Calculated properties

Zr2Co2PSb [R3m], at 3 GPa / DFT-PBE / calculated min. direct gap: 1.054 eV
ordered Si0.5Ge0.25Sn0.25 [R3m], uniaxial strain ε = +1.6% along [1-100] / GFN1-xTB (tight binding) / volume: 25.2 Å^3/atom
BiAs [R3m] / PET-OMAD-S (machine-learned potential) (remark: without LO-TO splitting) / ω_max(Γ): 148 cm⁻¹
CdHgZnS3 [Imm2], [001]–[100] shear strain: +4.5% / DFT (LDA) / mean distance to the closest neighbouring atom: 2.408 angstrom / shortest S nearest-neighbour distance: 2.315 angstrom / longest S–X distance (X = first-shell neighbor): 2.516 angstrom
Mg3CTe [Pm-3m], ε_biax = -0.8% in the (001) plane / PET-OMat-S (machine-learned potential) / elastic strain energy: 0.983 meV atom⁻¹ / average in-plane stress (σ_xx + σ_yy)/2 (tensile > 0): -1.106 GPa
InGa3Al2N6 [Cm] / WC / electron effective mass: 0.20 mₑ
cubic rubidium selenide, ε_biax = +0.8% in the (110) plane / DFT-PBE / ε(0): 6.5
BaCdF2Cl2 [R-3m] / DFT-PBE / electron effective mass: 0.70 mₑ